## tetragonal polymorph of Hf0.5Zr0.5O2 (P42/nmc), on a (011) polar-phase template at 0% epitaxial strain, in its own energetically favored orientation, one Hf16Zr16O64 quasirandom configuration
r2SCAN+rVV10 results
average Born effective charge of Hf: 5.30 e
average Born effective charge of Zr: 5.38 e
average Born effective charge of O: -2.67 e